DFT results

RbNaCu4Cl4I2 [Pm]
functional: DFT-PBEsol
m_e*: 0.35 m0

triclinic C4H6Cl10Si4 [P-1], under an applied pressure of 8 GPa
functional: rVV10
m_e*: 1.01 m0

CdS [R3m], -1.5% uniaxial strain along [1-100]
functional: DFT-PBEsol
m_e*: 0.12 m0
measured: unstrained CdS (P63mc): electron mass = 0.2 m_e (at Γ)

hexagonal La2O3, shear strain of +1.5% between the [1-100] and [0001] directions
functional: DFT-PBEsol
remark: doubtful
m_e*: 1.35 m0

BeAs2 [C2/c], +0.8% biaxial strain in the (001) plane
functional: hybrid DFT (HSE06)
m_e*: 0.22 m0

monoclinic C4H5N2O3P [P21/c], under an applied pressure of 1 GPa
functional: r²SCAN+D3(BJ)
m_e*: 2.48 m0

orthorhombic CO2 [Pbcn], under an applied pressure of 1 GPa
functional: HSE06+D3
m_e*: 0.71 m0

Rb2SeCl6 [Fm-3m]
functional: DFT-PBEsol
m_e*: 0.53 m0

KGaSiS4 [I-4]
functional: SCAN
m_e*: 1.59 m0

monoclinic PbZrSi2O7 [C2], at the lattice parameters of CaZrSi2O7
functional: hybrid DFT (HSE06)
m_e*: 1.01 m0

ZnIn2Se4 [P-42m]
functional: PBEsol+D3(BJ)
m_e*: 0.12 m0

tetragonal Sr3Y2Cu2O5Se2 [I4/mmm], at the lattice parameters of Sr3Sc2Cu2O5Se2
functional: DFT (r2SCAN)
m_e*: 0.30 m0

monoclinic PbC2O4 [C2/c]
functional: r²SCAN+rVV10
remark: doubtful
m_e*: 2.68 m0

monoclinic In3GaAl6As6Sb4 [C2], +2% uniaxial strain parallel to [100]
functional: DFT (r2SCAN)
m_e*: 0.09 m0

monoclinic GeH3F [P21/c]
functional: rev-vdW-DF2
m_e*: 0.59 m0

Pb6SiS8 [F-43m]
functional: hybrid DFT (HSE06)
m_e*: 0.46 m0

monoclinic Al2SeS [P21/m], at the lattice parameters of Ga2SeS
functional: DFT (r2SCAN)
remark: doubtful
m_e*: 0.43 m0

B2NP [Pmn21]
functional: WC
remark: doubtful: the gap is so narrow that the bands may be inverted
m_e*: 0.68 m0

triclinic HgGaBr4 [P-1]
functional: rev-vdW-DF2
m_e*: 0.99 m0

rhombohedral ZnCd3TeSe3 [R3m]
functional: GLLB-SC
m_e*: 0.09 m0

rhombohedral Na2HgSnCl6 [R3]
functional: rMGGAC
m_e*: 0.76 m0

NiAs-type MgTe, +4.5% equibiaxial strain in (0001), other strain components zero
functional: TPSS
m_e*: 0.29 m0

cubic KYbBr3 [Pm-3m], (111) biaxial strain, ε = +0.75%
functional: hybrid DFT (HSE06)
m_e*: 0.37 m0

hexachlorobenzene (C6Cl6), (100) biaxial strain, ε = +0.5%
functional: r²SCAN+D3(BJ)
m_e*: 0.81 m0

orthorhombic C6H6O7 [P212121], under an applied pressure of 1.5 GPa
functional: rVV10
remark: doubtful
m_e*: 5.29 m0

monoclinic Ca3Se2S [Pm]
functional: mBJ
m_e*: 1.46 m0

Cd2HgZnS4 [Pm]
functional: DFT (r2SCAN)
m_e*: 0.13 m0

hexagonal LuI3 [P63/m], shear strain of +3.6% between the [0001] and [11-20] directions
functional: rev-vdW-DF2
remark: doubtful: the differences between the cells may be largely numerical noise or rounding
m_e*: 0.76 m0

trigonal BaScO6I [P312]
functional: DFT (r2SCAN)
m_e*: 0.67 m0

tetragonal BeAg2F4 [I-42m]
functional: DFT-PBEsol
m_e*: 0.55 m0

H4Hg2N2BrCl [Pmm2], -2.4% biaxial strain in the (001) plane
functional: DFT-PBEsol
m_e*: 0.56 m0

Cu2InAlS2Se2 [P1]
functional: PBEsol+D3(BJ)
m_e*: 0.10 m0